DFT results

We ran rev-vdW-DF2 on the reaction AlHI* → AlI* + H* on Al/Ni-terminated NiAl(110) (remark: this method puts whole depositions too far uphill) and found that its ΔE of reaction with adsorbates at infinite separation is -0.17 eV.
We ran RPBE//r2SCAN+rVV10 on the reaction SiMe3Cl → C3H8ClSi* + H* (by C-H scission; SiMe3Cl = chlorotrimethylsilane) on clean Ru(0001) (in-plane cell area 1.01 nm²) (remark: not checked against measurements) and found that its energy change from isolated reactants to adsorbed products, surface annealed is 0.33 eV.
We ran r2SCAN+rVV10//rev-vdW-DF2 on the reaction CH3C(CH2)CH2* → tmm* + H* on Ru/Si-terminated CsCl-type RuSi(110) (tmm: trimethylenemethane) (remark: not checked against measurements) and found that its ΔE of reaction with adsorbates at infinite separation is 0.48 eV.
We ran r2SCAN on r2SCAN+rVV10 geometries on the reaction Si-C + H2 → Si-H + H-C of one molecule with one Si-C bond in amorphous SiBCN containing 8 atomic percent hydrogen (modeled as Si₂₈B₂₄N₅₄C₈H₁₀) (one typical bond, r = 1.9 Å, θ(Si–C–X) = 95°/115°/130°, nearest neighbors of attacked Si: 2 N and 2 C, of leaving C: 2 B and 2 Si) (remark: the same calculation in r2SCAN+rVV10 missed its lab check on reaction energies; the glass is a bond-switching model; this glass's gap and easiest reactions may be those of defects) and found that its overall reaction energy from the free gas molecule and guest-free glass to the product (negative if downhill) is 1.51 eV.
When the decomposition of surface-bound CHNH₂ to surface-bound CNH₂ and hydrogen adatom on Ir(111) is calculated with rev-vdW-DF2 (remark: not checked against measurements), the ΔE of reaction with adsorbates at infinite separation is -0.24 eV.
When the reaction Rh(acac)(cod)* → Rh(acac)* + cod* on Rh(211) (acac: acetylacetonate, cod: 1,5-cyclooctadiene) is calculated with optB88-vdW//rev-vdW-DF2 (remark: this method puts whole depositions too far uphill), the ΔE of reaction with adsorbates at infinite separation is -1.07 eV.
We ran optB88-vdW//r2SCAN+rVV10 on the reaction Hf(NMe2)4 → C8H23HfN4* + H* (by C-H scission; Hf(NMe2)4 = tetrakis(dimethylamido)hafnium) at a full inhibitor layer of ethanethiol (bound by EtSH → C2H5S* + ½ H2; 6.1 per nm²), less one molecule per cell, on clean Cu(111) (in-plane cell area 1.48 nm²) (remark: not checked against measurements; a product has no bond to the surface, and might desorb) and found that its E(adsorbed products) − E(separated reactants) is 0.03 eV.
We ran r2SCAN+rVV10//rev-vdW-DF2 on cleavage of hydrogen from surface-bound CH₃CH, with CH₂CH and H both staying adsorbed, on θ-CuAl₂(001) terminated by aluminum (remark: not checked against measurements) and found that its ΔE of reaction with adsorbates at infinite separation is 0.34 eV.
We ran RPBE//rev-vdW-DF2 on the reaction MoO(N(CH3)2)* → Mo(N(CH3)2)* + O* on Mo(321) (remark: this method puts whole depositions too far uphill) and found that its ΔE of reaction with adsorbates at infinite separation is -0.12 eV.
We ran RPBE//rev-vdW-DF2 on the decomposition step of surface-bound cyclic CH(SiI₃)CHCHCHCH to cyclic CH(SiI₂)CHCHCHCH plus adsorbed I on Ni/Si-terminated NiSi(111) (remark: not checked against measurements) and found that its ΔE of reaction with adsorbates at infinite separation is -1.07 eV.
When the surface reaction EtCpH(ads) → EtCp(ads) + H(ads) on Ni(111) (EtCpH: 1-ethylcyclopentadiene) is calculated with r2SCAN+rVV10//rev-vdW-DF2 (remark: not checked against measurements), the ΔE of reaction with adsorbates at infinite separation is -0.65 eV.
We ran optB88-vdW//rev-vdW-DF2 on the reaction Co(tmeda)Cl2* + AlCl2* → Co(tmeda)Cl* + AlCl3* on Al/Co-terminated CoAl(110) (tmeda: tetramethylethylenediamine) (remark: this method puts whole depositions too far uphill) and found that its ΔE of reaction with adsorbates at infinite separation is -0.63 eV.
When the reaction EtOH → OEt* + H* (by O-H scission; EtOH = ethanol) on clean Co(0001) (in-plane cell area 0.84 nm²) is calculated with rev-vdW-DF2//r2SCAN+rVV10 (remark: not checked against measurements), the E(adsorbed products) − E(separated reactants) is -1.30 eV.
We ran optB88-vdW//rev-vdW-DF2 on the dissociation of adsorbed Si₂Cl₆ into adsorbed SiCl₂SiCl₃ and adsorbed Cl on the Si-terminated (021) surface of C49-TiSi₂ (indexed with a < c < b) (remark: not checked against measurements) and found that its ΔE of reaction with adsorbates at infinite separation is -1.14 eV.
When the reaction C2H5O* + H2O → EtOH + OH* at a full inhibitor layer of ethanol (bound by EtOH + OH* → C2H5O* + H2O; 3.4 per nm²) on a-SiO₂ with an OH site density of 4.1 sites/nm² (in-plane cell area 1.45 nm²) is calculated with rev-vdW-DF2//r2SCAN+rVV10 (remark: r2SCAN+rVV10 missed its lab check on layers' densities and losses; one patch of a glass that a learned potential made; the slab has a lower form), the E(adsorbed products) − E(separated reactants) is -0.40 eV, the ΔE_rxn (separated reactants → separated products) is 0.15 eV and the desorption energy of the gaseous by-product is 0.55 eV.
We ran r2SCAN+rVV10 on the reaction N-[C4H8O]* + HfI4 → N-HfI3* + [C4H8O]I* at a full inhibitor layer of butanal (bound by butanal → C4H8O*; 0.9 per nm²) on amorphous Si₃N₄ film surface with NH₂ and NH site densities of 4.3 and 4.3 nm⁻², respectively (in-plane cell area 1.16 nm²) (remark: not checked against measurements; its edge-sharing tetrahedra may be unusually reactive; one patch of a glass that a learned potential made; the slab has a lower form) and found that its E(adsorbed products) − E(separated reactants) is -1.59 eV.
We ran r2SCAN+rVV10//rev-vdW-DF2 on decomposition of adsorbed CHCHCC to adsorbed CHCHC and adsorbed atomic carbon on Al-terminated Al₃Ti(110) (remark: not checked against measurements) and found that its ΔE of reaction with adsorbates at infinite separation is 0.44 eV.
When the reaction Ru(chd)(CO)3 → C9H7O3Ru* + H* (by C-H scission; Ru(chd)(CO)3 = tricarbonyl(1,3-cyclohexadiene)ruthenium) on amorphous MoO3 with 4.1 OH per nm² (a model of molybdenum's native oxide) (1.46 nm² cell) is calculated with rev-vdW-DF2//r2SCAN+rVV10 (remark: not checked against measurements; one patch of a glass that a learned potential made), the E(adsorbed products) − E(separated reactants) is -0.31 eV.
We ran RPBE//rev-vdW-DF2 on the elementary step Al(CH₃)₃F* → Al(CH₃)₃* + F* at the Al/Rh-terminated (110) surface of RhAl (remark: this method puts whole depositions too far uphill) and found that its ΔE of reaction with adsorbates at infinite separation is 0.08 eV.
When the elementary step C₂H₆_ad → 2 CH₃_ad on Si-terminated NiSi₂(111) is calculated with RPBE//rev-vdW-DF2 (remark: not checked against measurements), the ΔE of reaction with adsorbates at infinite separation is -0.77 eV.
When the reaction O-H* + Hf(NMe2)4 → O-Hf(NMe2)3* + HNMe2 (Hf(NMe2)4 = tetrakis(dimethylamido)hafnium) at a full inhibitor layer of trimethoxy(propyl)silane (bound by Si(nPr)(OMe)3 + H* → SiC5H13O2* + CH4O; 1.8 per nm²), less one molecule per cell, on O-terminated TiN(111) with 1 ML O on the sites of the next N layer and H on 1/3 of the O atoms (in-plane cell area 1.62 nm²) is calculated with r2SCAN+rVV10 (remark: not checked against measurements), the E(adsorbed products) − E(separated reactants) is -2.17 eV.
We ran RPBE//r2SCAN+rVV10 on the etch step Br2(g) → Br (on 1 Mg) + Br (on 1 O) (Br2 breaking its Br-Br bond) on bare (100) surface of MgO (A_cell = 1.41 nm²) (remark: not checked against measurements; the product is barely a minimum) and found that its reaction energy from separated reactants to product is 0.84 eV.
We ran RPBE//rev-vdW-DF2 on the reaction Sc(CH3)Cp2* → ScCp2* + CH3* on Al/Sc-terminated Al3Sc(111) (remark: this method puts whole depositions too far uphill) and found that its ΔE of reaction with adsorbates at infinite separation is -0.36 eV.
We ran optB88-vdW//r2SCAN+rVV10 on the reaction Hf(NO3)4 → HfN3O10* + O* + NO* (in which further bonds part too) on clean W(110) (in-plane cell area 1.13 nm²) (remark: not checked against measurements; other bonds change too) and found that its E(adsorbed products) − E(separated reactants) is -10.83 eV.